Relaxed structures from a DFT study of an adatom of Ti on free-standing monolayer WS2 (2H) under 2% biaxial tension

They can include metastable forms and reference structures, such as a clean host or a free molecule. Learned potentials proposed many of the starting structures, and made any amorphous part.

A slab (S72TiW36, charge +2, net moment 2 μB), relaxed in r2SCAN+rVV10:
109
Lattice="19.4003 0 0 -9.7001 16.8011 0 0 0 19" pbc="T T F"
S 0.006 1.865 7.21
S 3.238 1.867 7.202
S 6.469 1.868 7.194
S 9.699 1.868 7.195
S 12.93 1.866 7.202
S 16.161 1.865 7.211
S -1.617 4.662 7.197
S 1.619 4.666 7.195
S 4.853 4.665 7.195
S 8.083 4.665 7.194
S 11.314 4.665 7.195
S 14.547 4.666 7.195
S -3.234 7.466 7.191
S 0.002 7.467 7.191
S 3.236 7.466 7.196
S 6.469 7.463 7.202
S 9.697 7.463 7.202
S 12.931 7.465 7.195
S -4.854 10.27 7.197
S -1.616 10.269 7.191
S 1.621 10.27 7.197
S 4.855 10.263 7.211
S 8.084 10.259 7.214
S 11.313 10.262 7.21
S -6.464 13.073 7.21
S -3.232 13.071 7.195
S 0 13.071 7.195
S 3.232 13.074 7.21
S 6.458 13.061 7.232
S 9.712 13.06 7.233
S -8.076 15.871 7.213
S -4.848 15.872 7.202
S -1.616 15.872 7.195
S 1.616 15.872 7.202
S 4.845 15.872 7.215
S 8.084 15.879 7.233
W 6.471 0.004 8.741
W 9.697 0.004 8.741
W -1.616 2.801 8.749
W 1.625 2.806 8.746
W 4.856 2.802 8.741
W 8.084 2.8 8.739
W 11.312 2.801 8.741
W 14.543 2.806 8.746
W -3.235 5.601 8.737
W 0.001 5.601 8.737
W 3.236 5.599 8.738
W 6.468 5.595 8.741
W 9.699 5.594 8.741
W 12.931 5.598 8.738
W -4.85 8.399 8.736
W -1.617 8.401 8.733
W 1.617 8.4 8.737
W 4.849 8.391 8.746
W 11.318 8.39 8.745
W -6.465 11.2 8.748
W -3.232 11.202 8.736
W -0.001 11.202 8.737
W 3.232 11.2 8.749
W -4.84 14.005 8.745
W -1.616 14.005 8.738
W 1.608 14.005 8.746
W 0.024 0.011 8.766
W 3.244 0.006 8.754
W 12.924 0.006 8.755
W 16.145 0.012 8.767
W 8.083 8.388 8.754
W 6.469 11.174 8.766
W 9.699 11.173 8.766
W -8.06 14.016 8.766
W 4.829 14.015 8.766
W 8.085 14 8.752
S 0.011 1.89 10.294
S 3.245 1.878 10.29
S 6.471 1.869 10.284
S 9.696 1.869 10.284
S 12.923 1.878 10.29
S 16.157 1.89 10.294
S -1.617 4.674 10.282
S 1.619 4.675 10.283
S 4.851 4.666 10.283
S 8.083 4.662 10.284
S 11.316 4.666 10.283
S 14.548 4.675 10.283
S -3.232 7.468 10.278
S -0.002 7.468 10.278
S 3.228 7.461 10.283
S 6.462 7.452 10.29
S 9.704 7.451 10.29
S 12.939 7.461 10.283
S 4.835 10.247 10.294
S 8.084 10.239 10.308
S 11.333 10.245 10.294
S -4.843 10.263 10.282
S -1.616 10.266 10.278
S 1.61 10.264 10.283
S -6.44 13.065 10.293
S -3.225 13.066 10.283
S -0.008 13.066 10.283
S 3.208 13.065 10.294
S 6.439 13.051 10.29
S 9.73 13.05 10.292
S -8.059 15.881 10.307
S -4.835 15.872 10.289
S -1.616 15.87 10.283
S 1.602 15.872 10.29
S 4.828 15.881 10.307
S 8.084 15.899 10.292
Ti 8.083 13.999 11.809

A slab (S72TiW36), relaxed in r2SCAN+rVV10:
109
Lattice="19.4003 0 0 -9.7001 16.8011 0 0 0 19" pbc="T T F"
S -0.03 1.919 7.248
S 9.732 13.044 7.233
S -6.455 13.06 7.249
S 6.407 13.067 7.248
S -8.048 15.851 7.233
S 3.238 1.865 7.252
S 6.474 1.866 7.254
S 9.711 1.864 7.265
S 12.952 1.856 7.289
S -1.624 4.662 7.28
S 1.615 4.676 7.257
S 4.852 4.668 7.253
S 8.089 4.664 7.254
S 11.325 4.659 7.265
S 14.56 4.652 7.28
S -3.233 7.464 7.265
S -0.003 7.468 7.26
S 3.232 7.468 7.255
S 6.467 7.465 7.253
S 9.704 7.461 7.255
S 12.937 7.46 7.259
S -4.849 10.263 7.256
S -1.618 10.267 7.258
S 1.614 10.269 7.259
S 4.841 10.264 7.257
S 8.087 10.264 7.252
S 11.313 10.258 7.256
S -3.229 13.068 7.256
S 0.003 13.069 7.265
S 3.233 13.076 7.279
S -4.844 15.876 7.256
S -1.609 15.867 7.259
S 1.634 15.866 7.28
S 16.18 1.778 7.392
S 4.934 15.9 7.391
S 8.048 15.888 7.351
W 0.055 0.016 8.741
W 8.097 13.945 8.741
W 3.244 0.008 8.799
W 6.474 0.001 8.799
W 12.923 0.001 8.843
W -1.609 2.819 8.847
W 1.62 2.805 8.791
W 4.855 2.801 8.794
W 8.087 2.799 8.799
W 11.321 2.798 8.814
W 14.544 2.808 8.844
W -3.231 5.607 8.818
W 0.001 5.607 8.806
W 3.235 5.602 8.797
W 6.47 5.598 8.794
W 9.702 5.597 8.799
W 12.935 5.6 8.808
W -4.851 8.4 8.802
W -1.617 8.404 8.803
W 1.616 8.401 8.799
W 4.849 8.398 8.797
W 8.085 8.395 8.795
W 11.319 8.394 8.799
W -3.234 11.201 8.799
W -0.003 11.199 8.803
W 3.227 11.196 8.806
W 6.464 11.195 8.791
W 9.698 11.188 8.799
W 12.934 11.197 8.796
W -8.069 13.992 8.78
W -4.847 14.002 8.796
W -1.617 14.001 8.802
W 1.612 13.995 8.817
W 4.837 13.984 8.846
W 0 16.799 8.808
W 6.536 16.761 9.052
S 0.014 1.848 10.337
S 3.24 1.879 10.335
S 6.47 1.869 10.339
S 9.696 1.867 10.348
S 1.622 4.667 10.341
S 4.854 4.668 10.335
S 8.084 4.666 10.339
S 11.314 4.67 10.348
S 0.002 7.474 10.345
S 3.234 7.466 10.34
S 6.467 7.463 10.335
S 9.699 7.463 10.339
S 12.933 7.468 10.345
S -4.852 10.269 10.341
S -1.62 10.269 10.344
S 1.612 10.262 10.345
S 4.852 10.263 10.34
S 8.076 10.255 10.335
S 11.319 10.258 10.338
S -6.462 13.064 10.332
S -3.235 13.068 10.34
S -0.01 13.061 10.35
S 6.489 13.065 10.337
S -4.841 15.87 10.338
S -1.618 15.867 10.345
S 12.921 1.873 10.379
S 16.161 1.964 10.413
S -1.606 4.696 10.368
S 14.546 4.689 10.364
S -3.233 7.479 10.35
S 3.213 13.044 10.367
S 9.715 13.065 10.364
S 4.762 15.823 10.413
S -8.074 15.855 10.364
S 1.595 15.86 10.364
Ti 8.913 15.389 10.812
S 7.267 16.337 11.767

A slab (S72TiW36, net moment 4 μB), relaxed in r2SCAN+rVV10:
109
Lattice="19.4003 0 0 -9.7001 16.8011 0 0 0 19" pbc="T T F"
S -0.001 1.856 7.247
S 3.243 1.872 7.209
S 6.468 1.869 7.204
S 9.699 1.867 7.198
S 12.93 1.869 7.204
S 16.155 1.872 7.209
S -1.621 4.667 7.21
S 1.618 4.666 7.21
S 4.853 4.666 7.204
S 8.084 4.667 7.199
S 11.314 4.667 7.199
S 14.544 4.666 7.203
S -3.237 7.467 7.199
S -0.001 7.464 7.201
S 3.234 7.467 7.199
S 6.467 7.465 7.199
S 9.699 7.464 7.199
S 12.931 7.465 7.198
S -4.852 10.264 7.199
S -1.618 10.266 7.197
S 1.615 10.266 7.197
S 4.849 10.264 7.199
S 8.084 10.262 7.204
S 11.313 10.262 7.204
S -6.469 13.064 7.21
S -3.237 13.068 7.201
S -0.001 13.066 7.197
S 3.234 13.067 7.201
S 6.466 13.064 7.21
S 9.699 13.054 7.209
S -8.094 15.872 7.249
S -4.85 15.869 7.21
S -1.617 15.868 7.199
S 1.614 15.867 7.199
S 4.846 15.868 7.21
S 8.09 15.871 7.247
W 6.474 0.002 8.743
W 9.699 0 8.738
W 12.924 0.001 8.743
W 8.086 2.801 8.741
W 11.312 2.801 8.74
W 14.54 2.804 8.75
W -0.001 5.604 8.747
W 3.239 5.605 8.743
W 6.47 5.602 8.741
W 9.699 5.599 8.739
W 12.928 5.601 8.74
W 16.159 5.605 8.743
W -1.618 8.401 8.738
W 1.616 8.401 8.738
W 4.85 8.398 8.738
W 8.082 8.395 8.741
W 11.316 8.395 8.741
W 14.547 8.398 8.738
W -3.233 11.199 8.738
W -0.001 11.199 8.736
W 3.231 11.199 8.738
W 6.464 11.191 8.743
W 12.934 11.191 8.743
W -4.848 13.998 8.747
W -1.617 13.999 8.738
W 1.614 13.999 8.738
W 4.845 13.997 8.747
W 3.255 0.021 8.757
W 16.142 0.019 8.756
W 19.398 0 8.795
W 1.646 2.808 8.757
W 4.858 2.805 8.75
W 17.753 2.809 8.757
W 9.699 11.189 8.75
W 8.09 13.969 8.757
W 11.309 13.969 8.757
S -0.002 1.927 10.306
S 3.253 1.878 10.301
S 6.477 1.869 10.284
S 9.699 1.865 10.28
S 12.921 1.869 10.284
S 16.145 1.877 10.3
S -1.627 4.686 10.286
S 1.625 4.686 10.286
S 4.857 4.674 10.284
S 8.086 4.668 10.28
S 11.312 4.668 10.28
S 14.54 4.674 10.284
S -3.237 7.472 10.279
S -0.001 7.473 10.28
S 3.234 7.472 10.279
S 6.465 7.466 10.28
S 9.699 7.462 10.28
S 12.933 7.466 10.28
S -4.847 10.261 10.279
S -1.616 10.267 10.277
S 1.614 10.267 10.277
S 4.844 10.261 10.279
S 8.079 10.254 10.284
S 11.319 10.254 10.284
S -6.455 13.048 10.287
S 6.453 13.048 10.286
S 9.699 13.042 10.301
S -3.229 13.063 10.28
S -0.001 13.064 10.277
S 3.226 13.063 10.28
S -8.032 15.836 10.308
S 8.03 15.837 10.306
S -4.83 15.865 10.287
S -1.611 15.865 10.279
S 1.609 15.865 10.279
S 4.827 15.864 10.286
Ti 19.397 0 11.803

A slab (S72TiW36, net moment 2 μB), relaxed in r2SCAN+rVV10:
109
Lattice="19.4003 0 0 -9.7001 16.8011 0 0 0 19" pbc="T T F"
S 3.245 1.873 7.214
S 6.47 1.869 7.212
S 9.7 1.869 7.205
S 12.93 1.868 7.212
S 16.156 1.872 7.215
S -1.62 4.666 7.218
S 1.621 4.666 7.218
S 4.854 4.668 7.212
S 8.085 4.667 7.205
S 11.316 4.667 7.205
S 14.547 4.668 7.212
S -3.234 7.468 7.205
S 0 7.465 7.209
S 3.235 7.468 7.205
S 6.47 7.466 7.205
S 9.701 7.465 7.205
S 12.932 7.465 7.205
S -4.849 10.265 7.205
S -1.617 10.267 7.203
S 1.617 10.267 7.203
S 4.85 10.266 7.205
S 8.084 10.263 7.212
S 11.317 10.263 7.212
S -6.468 13.064 7.218
S -3.234 13.068 7.209
S 0 13.067 7.203
S 3.235 13.068 7.209
S 6.469 13.064 7.218
S 9.701 13.055 7.214
S -4.848 15.871 7.218
S -1.615 15.867 7.205
S 1.615 15.867 7.205
S 4.848 15.87 7.218
S 0.001 1.857 7.263
S -8.091 15.872 7.263
S 8.091 15.871 7.263
W 6.477 -0.001 8.75
W 9.7 0.001 8.745
W 8.088 2.804 8.747
W 11.312 2.804 8.747
W 6.473 5.602 8.747
W 9.701 5.6 8.746
W 12.928 5.602 8.748
W -4.851 8.399 8.745
W -1.617 8.403 8.745
W 1.618 8.403 8.745
W 4.852 8.4 8.745
W 8.085 8.394 8.747
W 11.316 8.394 8.747
W -3.231 11.198 8.745
W 0 11.2 8.743
W 3.232 11.198 8.745
W -1.614 14 8.745
W 1.614 14 8.745
W 0 -0.001 8.814
W 3.261 0.027 8.766
W 12.923 -0.001 8.75
W 16.139 0.026 8.766
W 1.655 2.81 8.766
W 4.857 2.804 8.758
W 14.543 2.803 8.758
W 17.747 2.81 8.766
W -3.238 5.609 8.75
W 0 5.604 8.755
W 3.239 5.609 8.75
W -6.461 11.192 8.75
W 6.462 11.192 8.75
W 9.701 11.192 8.758
W -4.846 13.999 8.755
W 4.847 13.998 8.755
W 8.093 13.963 8.766
W 11.308 13.963 8.766
S 0 1.935 10.317
S 3.257 1.88 10.313
S 6.481 1.868 10.29
S 9.7 1.867 10.287
S 12.92 1.868 10.29
S 16.145 1.879 10.313
S -1.627 4.687 10.295
S 1.628 4.687 10.295
S 4.859 4.678 10.29
S 8.087 4.668 10.288
S 11.314 4.668 10.288
S 14.542 4.677 10.29
S -3.235 7.474 10.287
S 0 7.475 10.286
S 3.235 7.474 10.287
S 6.468 7.467 10.287
S 9.701 7.464 10.288
S 12.933 7.466 10.287
S -4.844 10.262 10.287
S -1.615 10.268 10.285
S 1.616 10.268 10.284
S 4.845 10.262 10.287
S 8.079 10.255 10.29
S 11.323 10.255 10.29
S -6.454 13.047 10.295
S 6.455 13.048 10.295
S 9.701 13.041 10.312
S -3.226 13.063 10.286
S 0 13.065 10.284
S 3.226 13.063 10.286
S -8.023 15.832 10.318
S 8.025 15.834 10.315
S -4.827 15.867 10.295
S -1.61 15.865 10.287
S 1.61 15.865 10.287
S 4.827 15.866 10.295
Ti -0.001 -0.001 11.797

A slab (S72TiW36, charge +1, net moment 3 μB), relaxed in r2SCAN+rVV10:
109
Lattice="19.4003 0 0 -9.7001 16.8011 0 0 0 19" pbc="T T F"
S 0.002 1.853 7.235
S 3.242 1.87 7.194
S 6.469 1.869 7.185
S 9.701 1.868 7.179
S 12.934 1.87 7.185
S 16.161 1.871 7.193
S -1.619 4.662 7.193
S 1.619 4.661 7.194
S 4.853 4.665 7.185
S 8.085 4.666 7.178
S 11.316 4.667 7.178
S 14.548 4.667 7.185
S -3.235 7.467 7.179
S 0 7.462 7.182
S 3.234 7.465 7.179
S 6.468 7.465 7.179
S 9.7 7.465 7.178
S 12.931 7.466 7.178
S -4.852 10.267 7.179
S -1.617 10.267 7.177
S 1.618 10.267 7.177
S 4.851 10.266 7.179
S 8.085 10.264 7.185
S 11.314 10.264 7.185
S -6.472 13.067 7.193
S -3.237 13.07 7.183
S 0.001 13.069 7.177
S 3.238 13.07 7.182
S 6.472 13.066 7.193
S 9.7 13.058 7.193
S -8.094 15.874 7.235
S -4.852 15.872 7.194
S -1.616 15.869 7.179
S 1.618 15.869 7.179
S 4.854 15.872 7.193
S 8.095 15.873 7.233
W 3.253 0.021 8.746
W 6.475 0.002 8.728
W 9.702 0.001 8.721
W 12.928 0.002 8.727
W 16.149 0.021 8.746
W 1.646 2.805 8.746
W 4.859 2.804 8.735
W 8.088 2.802 8.723
W 11.315 2.803 8.723
W 14.544 2.805 8.735
W 17.758 2.806 8.746
W 0 5.601 8.733
W 3.239 5.605 8.728
W 6.471 5.601 8.723
W 9.7 5.599 8.721
W 12.929 5.602 8.723
W 16.162 5.606 8.727
W -1.618 8.402 8.721
W 1.618 8.401 8.721
W 4.851 8.399 8.721
W 8.084 8.395 8.723
W 11.315 8.395 8.723
W 14.548 8.4 8.721
W -3.233 11.2 8.721
W 0 11.201 8.718
W 3.233 11.199 8.721
W 6.465 11.192 8.727
W 9.7 11.19 8.735
W 12.935 11.193 8.727
W -4.85 14.001 8.733
W -1.615 14.001 8.721
W 1.616 14.001 8.721
W 4.85 14 8.732
W 8.092 13.973 8.745
W 11.309 13.973 8.746
W -0.001 -0.001 8.79
S 0 1.925 10.307
S 3.257 1.879 10.293
S 6.48 1.869 10.271
S 9.702 1.867 10.265
S 12.923 1.87 10.27
S 16.147 1.879 10.292
S -1.627 4.686 10.275
S 1.626 4.685 10.276
S 4.859 4.676 10.271
S 8.087 4.668 10.265
S 11.314 4.668 10.265
S 14.542 4.677 10.27
S -3.236 7.473 10.265
S 0 7.474 10.265
S 3.235 7.472 10.265
S 6.467 7.466 10.265
S 9.7 7.462 10.265
S 12.933 7.467 10.265
S -4.846 10.263 10.265
S -1.615 10.268 10.262
S 1.616 10.268 10.262
S 4.846 10.262 10.265
S 8.079 10.254 10.27
S 11.32 10.254 10.27
S -6.455 13.049 10.276
S 6.456 13.049 10.275
S 9.7 13.042 10.292
S -3.227 13.065 10.265
S 0.001 13.066 10.262
S 3.228 13.064 10.265
S -8.032 15.836 10.307
S 8.035 15.838 10.3
S -4.828 15.866 10.276
S -1.609 15.866 10.265
S 1.612 15.867 10.265
S 4.831 15.867 10.275
Ti 9.695 16.798 11.823

A slab (S72TiW36, charge +1, net moment 3 μB), relaxed in r2SCAN+rVV10:
109
Lattice="19.4003 0 0 -9.7001 16.8011 0 0 0 19" pbc="T T F"
S 6.466 1.866 7.339
S 9.701 1.865 7.33
S 12.935 1.866 7.339
S 4.846 4.67 7.342
S 8.082 4.667 7.33
S 11.319 4.667 7.33
S 14.555 4.67 7.343
S 6.462 7.468 7.342
S 9.7 7.467 7.339
S 12.939 7.469 7.342
S -1.615 15.863 7.342
S 1.616 15.863 7.342
S 0 1.833 7.425
S 3.229 1.872 7.367
S 16.172 1.872 7.368
S -1.613 4.655 7.367
S 1.613 4.655 7.367
S -3.231 7.468 7.351
S 0 7.463 7.356
S 3.231 7.468 7.351
S -4.858 10.276 7.367
S -1.62 10.269 7.356
S 1.62 10.269 7.356
S 4.858 10.276 7.367
S 8.076 10.268 7.367
S 11.324 10.268 7.367
S -6.495 13.084 7.424
S -3.244 13.069 7.367
S 0 13.065 7.351
S 3.245 13.069 7.367
S 6.496 13.084 7.424
S -4.847 15.861 7.367
S 4.848 15.861 7.368
S 9.701 13.082 7.467
S -8.096 15.859 7.466
S 8.097 15.859 7.467
W 3.281 0.027 8.921
W 6.482 0.004 8.891
W 9.701 0.002 8.879
W 12.919 0.004 8.891
W 16.12 0.027 8.921
W 1.624 2.806 8.929
W 4.862 2.81 8.891
W 8.088 2.802 8.874
W 11.314 2.802 8.874
W 14.54 2.81 8.891
W 17.777 2.806 8.929
W -3.236 5.602 8.895
W 0 5.602 8.905
W 3.236 5.602 8.895
W 6.469 5.599 8.879
W 9.7 5.595 8.874
W 12.932 5.599 8.879
W -4.849 8.397 8.895
W -1.617 8.4 8.896
W 1.617 8.4 8.896
W 4.85 8.397 8.895
W 8.08 8.385 8.891
W 11.32 8.385 8.891
W 9.7 11.145 8.921
W -3.232 11.2 8.905
W 0 11.201 8.896
W 3.232 11.2 8.905
W 6.466 11.191 8.928
W 12.935 11.191 8.928
W -4.841 14.004 8.928
W -1.613 14.002 8.895
W 1.614 14.002 8.895
W 4.841 14.004 8.929
W 0.001 0.002 9.012
W -8.08 13.999 9.012
W 8.081 13.999 9.012
S 6.485 1.877 10.427
S 9.701 1.871 10.418
S 12.917 1.877 10.427
S 4.862 4.675 10.431
S 8.088 4.664 10.418
S 11.313 4.664 10.418
S 14.539 4.675 10.431
S 9.7 7.446 10.427
S -3.234 7.466 10.438
S 0 7.472 10.441
S 3.234 7.466 10.437
S 6.465 7.452 10.431
S 12.935 7.453 10.431
S -1.613 10.265 10.441
S 1.613 10.265 10.441
S 0 13.068 10.437
S -1.603 15.873 10.431
S 1.604 15.873 10.431
S 0.001 1.91 10.496
S 3.271 1.901 10.458
S 16.13 1.901 10.458
S -1.624 4.684 10.451
S 1.624 4.684 10.451
S 8.072 10.217 10.458
S 11.328 10.217 10.458
S -4.838 10.252 10.451
S 4.839 10.252 10.451
S -6.428 13.045 10.495
S 6.429 13.045 10.495
S -3.214 13.065 10.451
S 3.215 13.065 10.451
S -4.801 15.882 10.457
S 4.802 15.882 10.458
S 9.7 12.908 10.563
S -7.945 15.946 10.564
S 7.946 15.946 10.564
Ti 9.701 14.934 11.67

A slab (S72TiW36, charge +1, net moment 1 μB), relaxed in r2SCAN+rVV10:
109
Lattice="19.4003 0 0 -9.7001 16.8011 0 0 0 19" pbc="T T F"
S 3.247 1.874 7.233
S 6.471 1.869 7.228
S 9.701 1.869 7.219
S 12.93 1.869 7.228
S 16.155 1.873 7.233
S -1.622 4.667 7.236
S 1.623 4.667 7.236
S 4.855 4.669 7.228
S 8.086 4.668 7.219
S 11.316 4.668 7.219
S 14.546 4.668 7.228
S -3.235 7.468 7.22
S 0 7.465 7.224
S 3.236 7.468 7.22
S 6.47 7.466 7.22
S 9.701 7.465 7.219
S 12.932 7.465 7.219
S -4.85 10.265 7.22
S -1.617 10.267 7.217
S 1.617 10.267 7.217
S 4.85 10.265 7.22
S 8.084 10.262 7.228
S 11.317 10.262 7.228
S -6.469 13.062 7.236
S -3.235 13.068 7.224
S 0 13.067 7.217
S 3.235 13.068 7.224
S 6.469 13.062 7.236
S 9.7 13.053 7.233
S -4.846 15.872 7.235
S -1.614 15.868 7.22
S 1.615 15.868 7.22
S 4.847 15.872 7.236
S 0.001 1.871 7.275
S -8.079 15.866 7.275
S 8.079 15.864 7.275
W 0 -0.001 8.81
W 3.268 0.029 8.787
W 6.479 0 8.769
W 9.701 0.002 8.761
W 12.922 0 8.769
W 16.133 0.027 8.788
W 1.659 2.815 8.787
W 4.86 2.805 8.776
W 8.09 2.804 8.764
W 11.312 2.804 8.764
W 14.541 2.805 8.777
W 17.743 2.814 8.788
W -3.239 5.61 8.769
W 0.001 5.605 8.773
W 3.24 5.61 8.769
W 6.474 5.603 8.764
W 9.701 5.6 8.762
W 12.927 5.603 8.764
W -1.618 8.403 8.761
W 1.619 8.403 8.761
W 4.853 8.399 8.762
W 8.085 8.393 8.764
W 11.316 8.393 8.764
W 14.549 8.399 8.761
W -6.461 11.19 8.769
W -3.231 11.198 8.761
W 0 11.2 8.758
W 3.232 11.198 8.761
W 6.461 11.19 8.769
W 9.701 11.19 8.776
W -4.845 13.998 8.773
W -1.613 14 8.761
W 1.614 14 8.761
W 4.846 13.998 8.773
W 8.091 13.957 8.788
W 11.309 13.958 8.788
S 0.001 1.923 10.319
S 3.265 1.884 10.334
S 6.484 1.869 10.31
S 9.701 1.868 10.305
S 12.917 1.869 10.31
S 16.137 1.883 10.334
S -1.628 4.692 10.316
S 1.629 4.692 10.316
S 4.862 4.68 10.31
S 8.088 4.669 10.306
S 11.313 4.669 10.306
S 14.54 4.68 10.31
S -3.235 7.476 10.306
S 0 7.477 10.305
S 3.236 7.476 10.306
S 6.468 7.466 10.305
S 9.701 7.462 10.306
S 12.933 7.466 10.305
S -4.843 10.26 10.306
S -1.614 10.268 10.302
S 1.615 10.268 10.302
S 4.844 10.26 10.306
S 8.078 10.251 10.31
S 11.323 10.251 10.31
S -6.45 13.045 10.315
S 6.45 13.044 10.316
S 9.7 13.033 10.334
S -3.224 13.062 10.305
S 0 13.065 10.302
S 3.224 13.062 10.305
S -8.034 15.839 10.319
S 8.035 15.839 10.319
S -4.822 15.864 10.315
S -1.607 15.865 10.306
S 1.608 15.865 10.306
S 4.822 15.864 10.316
Ti 0.001 0 11.783

A slab (S72TiW36, charge +2, net moment 2 μB), relaxed in HSE06:
109
Lattice="19.3326 0 0 -9.6663 16.7425 0 0 0 19" pbc="T T F"
S 0.006 1.857 7.201
S 3.226 1.859 7.191
S 6.446 1.861 7.182
S 9.666 1.861 7.182
S 12.886 1.859 7.191
S 16.105 1.857 7.201
S -1.611 4.645 7.187
S 1.614 4.649 7.184
S 4.836 4.649 7.183
S 8.055 4.649 7.182
S 11.275 4.649 7.182
S 14.497 4.649 7.184
S -3.223 7.44 7.18
S 0.002 7.44 7.18
S 3.225 7.44 7.184
S 6.447 7.438 7.191
S 9.664 7.438 7.191
S 12.886 7.439 7.184
S -4.837 10.234 7.186
S -1.61 10.233 7.18
S 1.616 10.234 7.187
S 4.839 10.228 7.202
S 8.055 10.224 7.206
S 11.272 10.228 7.201
S -6.443 13.028 7.201
S -3.221 13.025 7.184
S 0.001 13.025 7.184
S 3.223 13.028 7.202
S 6.436 13.017 7.228
S 9.675 13.017 7.228
S -8.049 15.816 7.206
S -4.832 15.816 7.191
S -1.611 15.815 7.183
S 1.611 15.816 7.191
S 4.828 15.816 7.207
S 8.056 15.821 7.228
W 3.233 0.006 8.739
W 6.448 0.003 8.724
W 9.663 0.003 8.724
W 12.879 0.006 8.74
W -1.611 2.792 8.734
W 1.618 2.796 8.73
W 4.838 2.792 8.724
W 8.056 2.79 8.721
W 11.273 2.792 8.724
W 14.493 2.797 8.73
W -3.223 5.581 8.721
W 0.001 5.581 8.721
W 3.225 5.579 8.722
W 6.446 5.576 8.724
W 9.666 5.576 8.724
W 12.886 5.579 8.721
W -4.833 8.369 8.72
W -1.611 8.371 8.717
W 1.611 8.37 8.721
W 4.832 8.362 8.731
W 8.055 8.359 8.739
W 11.279 8.362 8.73
W -6.442 11.161 8.734
W -3.22 11.163 8.721
W -0.001 11.163 8.721
W 3.221 11.161 8.735
W -4.824 13.955 8.73
W -1.61 13.955 8.722
W 1.603 13.955 8.731
W 8.056 13.952 8.747
W 0.024 0.011 8.754
W 16.088 0.011 8.754
W 6.447 11.136 8.755
W 9.665 11.135 8.754
W -8.033 13.966 8.754
W 4.812 13.967 8.755
S 0.011 1.885 10.276
S 3.234 1.872 10.27
S 6.449 1.863 10.262
S 9.662 1.863 10.262
S 12.878 1.873 10.269
S 16.1 1.886 10.276
S 4.835 4.65 10.262
S 8.056 4.646 10.262
S 11.276 4.65 10.262
S -1.611 4.659 10.262
S 1.614 4.659 10.262
S 14.497 4.659 10.262
S -3.22 7.442 10.257
S -0.002 7.442 10.257
S 3.216 7.434 10.263
S 6.44 7.425 10.27
S 9.672 7.425 10.269
S 12.895 7.434 10.262
S -4.825 10.227 10.262
S -1.611 10.229 10.257
S 1.604 10.227 10.263
S 4.817 10.209 10.276
S 8.056 10.201 10.29
S 11.294 10.209 10.275
S -6.416 13.018 10.275
S -3.213 13.02 10.262
S -0.008 13.02 10.263
S 3.195 13.019 10.276
S 6.413 13.003 10.279
S 9.698 13.003 10.278
S -8.029 15.827 10.29
S -4.817 15.816 10.269
S -1.611 15.814 10.262
S 1.595 15.816 10.27
S 4.808 15.827 10.29
S 8.056 15.849 10.279
Ti 8.056 13.951 11.82

A slab (S72TiW36, charge +1, net moment 3 μB), relaxed in HSE06:
109
Lattice="19.3326 0 0 -9.6663 16.7425 0 0 0 19" pbc="T T F"
S 0 1.843 7.22
S 3.229 1.864 7.178
S 6.445 1.863 7.168
S 9.667 1.861 7.162
S 12.888 1.863 7.168
S 16.104 1.864 7.178
S -1.614 4.645 7.177
S 1.614 4.645 7.177
S 4.836 4.649 7.168
S 14.497 4.65 7.168
S 8.056 4.65 7.162
S 11.276 4.651 7.162
S -3.224 7.44 7.162
S 0 7.436 7.165
S 3.223 7.44 7.162
S 6.445 7.439 7.162
S 9.666 7.439 7.161
S 12.886 7.44 7.162
S -4.835 10.231 7.162
S -1.612 10.231 7.16
S 1.611 10.231 7.16
S 4.834 10.23 7.162
S 8.057 10.229 7.168
S 11.275 10.229 7.168
S -6.45 13.022 7.177
S -3.226 13.024 7.166
S 0 13.023 7.16
S 3.226 13.024 7.166
S 6.449 13.022 7.177
S 9.666 13.014 7.178
S -8.069 15.82 7.22
S -4.836 15.817 7.177
S -1.611 15.813 7.162
S 1.612 15.813 7.163
S 4.836 15.817 7.177
S 8.069 15.819 7.219
W 3.24 0.019 8.725
W 6.451 0.001 8.706
W 9.667 0.001 8.7
W 12.882 0.001 8.706
W 16.093 0.018 8.726
W 1.637 2.796 8.726
W 4.841 2.794 8.713
W 8.059 2.792 8.702
W 11.274 2.793 8.702
W 14.492 2.795 8.714
W 17.697 2.796 8.726
W 0 5.581 8.711
W 3.227 5.585 8.706
W 6.448 5.582 8.702
W 9.666 5.58 8.7
W 12.884 5.582 8.702
W 16.105 5.586 8.706
W -1.612 8.372 8.699
W 1.612 8.371 8.699
W 4.834 8.37 8.699
W 8.055 8.366 8.702
W 11.276 8.367 8.702
W 14.498 8.37 8.699
W -3.222 11.16 8.699
W 0 11.161 8.697
W 3.221 11.16 8.7
W 6.442 11.154 8.706
W 9.666 11.152 8.713
W 12.89 11.154 8.706
W 8.062 13.926 8.726
W 11.27 13.927 8.726
W -4.833 13.952 8.711
W -1.61 13.952 8.7
W 1.61 13.952 8.7
W 4.833 13.951 8.711
W 0 -0.001 8.774
S 6.457 1.862 10.244
S 9.667 1.86 10.239
S 12.877 1.863 10.244
S -1.621 4.67 10.25
S 1.621 4.669 10.25
S 4.842 4.66 10.244
S 8.058 4.652 10.239
S 11.274 4.652 10.239
S 14.491 4.66 10.244
S -3.224 7.447 10.239
S 0 7.447 10.239
S 3.224 7.447 10.239
S 6.444 7.44 10.239
S 9.666 7.437 10.239
S 12.888 7.441 10.239
S -4.829 10.227 10.239
S -1.61 10.232 10.236
S 1.609 10.232 10.236
S 4.828 10.226 10.239
S 8.051 10.219 10.244
S 11.281 10.219 10.244
S -3.216 13.019 10.239
S 0 13.02 10.236
S 3.216 13.018 10.24
S -1.605 15.811 10.239
S 1.605 15.811 10.239
S 0 1.921 10.279
S 3.244 1.872 10.266
S 16.089 1.873 10.266
S -6.432 13.003 10.25
S 6.432 13.003 10.25
S 9.666 12.996 10.265
S -8.002 15.781 10.279
S -4.811 15.811 10.25
S 4.812 15.811 10.25
S 8.004 15.782 10.276
Ti 9.664 16.741 11.84
